Calculations on the reaction S-S + H2 → S-H + H-S of one molecule with one S-S bond in amorphous GeS2 (at one 2.06 Å bond picked for a low transition state, for a low product and as typical, with the attacked S bonded to 1 S and 1 Ge, and the leaving S to 1 S and 1 Ge at an angle of 101° to the bond) with PBE0-D3(BJ) on r2SCAN+rVV10 geometries (remark: a learned potential made the glass) yield a computed electronic gap of the cell at k = 0 before the gas molecule enters of 2.72 eV, a computed HOMO–LUMO gap of the reactant-complex cell at Γ of 2.72 eV, a computed E_g(Γ) at the transition state of 2.53 eV and a computed Γ-point band gap of the product supercell of 2.69 eV.
Calculations on a silver-for-zirconium substitution in monoclinic ZrO2 (charge 0, spin 1/2, about C1 symmetry, nucleus: Zr with 7 O at 2.08 to 2.18 Å, 2.08 Å from the atom with the most spin) with hybrid DFT (HSE06) (remark: a lower, rearranged state exists; the isotropic part lacks core polarization) yield an anisotropic component (A∥ − A_iso)/2 of the ⁹¹Zr hyperfine tensor of -0.49 MHz.
Calculations on the etch step *Ga + *AsH2 + HBr(g) → *Ga-Br + AsH3(g) (HBr turning AsH2 into AsH3; once the site has reacted with 1 HBr) on GaAs(110) with one OH on each top Ga and one H on each top As (periodic surface cell, 1.35 nm² in area) with r2SCAN+rVV10 (remark: the surface is metastable, as it has a lower form) yield a change in zero-point energy from the separated reactants to the separated products of 0.01 eV.
Calculations on one H2 molecule in HfAl2O5 glass (at the TS, bottleneck of one cell, d(center–nearest atom) = 1.61 Å in the unperturbed host, guest–host d_min = 1.74 Å for H···O) with r2SCAN+rVV10 (remark: a learned potential made the glass; bonds of the glass change; for the intact gas, which may also react with the glass; one of the path's saddles is unconfirmed, so the barrier may be too low) yield an atoms-in-molecules (AIM) net molecular charge of -0.09 e, a molecular bond length of 0.748 Å, a largest shift in position of a host atom of 0.52 Å and a glass deformation energy E_def of 0.84 eV.
With PBEsol on r2SCAN geometries, we obtain for Re on Nb's site in Nb4N3 [I4/mmm] (the lowest of the inequivalent sites, rich limits set by the pure elements or spontaneous vacancies, ignoring other compounds) (remark: not checked against measurements) a heat of solution of bulk rhenium at the Nb-rich limit of 2.03 eV and a heat of solution of bulk rhenium at the N-rich limit of 0.00 eV.
Calculations on H_O (one H on an O site) in amorphous In-Ga-Sn oxide with In:Ga:Sn = 4:1:1 with hybrid DFT (HSE06) (remark: a learned potential made the glass; not checked against measurements) yield a site-to-site variation (standard deviation) of the reaction energy per H, vacancy (q = 0) filled from H2 gas to give the filled vacancy (q = +1), Fermi level at CBM of 0.38 eV and a site-to-site variation (standard deviation) of the reaction energy per H, vacancy (q = +2) filled from H2 gas to give the filled vacancy (q = +1), Fermi level at CBM of 0.42 eV.
Calculations on C on O's site next to Mg on Ga's site in β-Ga2O3 [C2/m] (charge 0, spin 1/2, on the O site with 3 Ga at a mean 1.91 Å and the Ga site with 6 O at a mean 2.00 Å, about C1 symmetry, nucleus: Ga with 6 O at 1.89 to 2.09 Å, 4.47 Å from the atom with the most spin) with DD-PBE0 on HSE06 geometries (remark: the isotropic part lacks core polarization) yield an isotropic hf interaction constant a of ⁶⁹Ga of 17.5 MHz and a dipolar hyperfine coupling T(⁶⁹Ga) (A∥ = A_iso + 2T) of 1.17 MHz.
Calculations on the aqueous cleavage of the Si-N bond of Si(NH2)2(OH)-NHSiH3 (a cluster model of silicon nitride) by acid hydrolysis with H3O⁺ (1 further explicit water, etchant at 1 mol/L, associative path) with ωB97M-V/SMD//B3LYP-D4 (remark: this method missed its lab check; with so few waters the separated reactants lie too high, so the etchant seems too reactive) yield a relative Gibbs energy of intermediate 3 (adduct, 25 °C, separated reactants = 0) of -73.3 kJ mol⁻¹, a ΔG(isolated reactants → Si–N cleavage TS4) at 25 °C of -54.3 kJ mol⁻¹ and a Gibbs free energy change from the separated reactants to the product complex at 25 °C of -128.5 kJ mol⁻¹.
Calculations on oxygen-vacancy–nitrogen complex near the interface of an amorphous SiO2 film on amorphous InGaZnO4 (in the amorphous SiO2, 5.6 Å away from interface 1) with TASK (remark: one site in one model; one charge is only metastable; the passivant doesn't stay bonded at the defect; includes a wider rearrangement of the stack; an unsure charge correction; its depth differs with its charge; the same calculation in HSE06 missed its lab check) yield an E_t − E_v (+5/+4), a-InGaZnO4 of -0.29 eV and an E_t − E_v (+5/+3), a-InGaZnO4 of -0.53 eV.
With LC-ωPBE-D3(BJ)/SMD//B3LYP-D4 with no outer waters, we obtain for the aqueous conversion of [WO(C4H4O6)(OH)(H2O)] (distorted square pyramidal, doublet, ligand bound by 1 alcohol O and 1 carboxyl O, protonated at alcohol O and carboxyl O) to [W(C4H4O6)(OH)3(H2O)] (octahedral, doublet, ligand bound by 1 alcohol O and 1 carboxyl O, protonated at alcohol O and carboxyl O) (balanced by liquid water; ligand, in any protonation state: L-tartrate) (remark: not checked against measurements) a standard Gibbs energy difference (products − reactants) at 25 °C of 19.8 kJ mol⁻¹.
Calculations on the reaction CH3CH2OH* → CH2CH2OH* + H* on Mo(110) precovered with 3.6 PF3 per nm² (1.12 nm² cell) with optB88-vdW//rev-vdW-DF2 (remark: not checked against measurements) yield a reaction energy with each species adsorbed separately of -0.44 eV.
With r2SCAN-D4//ωB97X-D3(BJ), we obtain for the gas-phase dissociative electron attachment e⁻ + As(NEt2)2(OH) → As(NEt2)(OH) + NEt2⁻ (remark: not checked against measurements) a reaction threshold energy from thermochemistry at 0 K of 1.63 eV.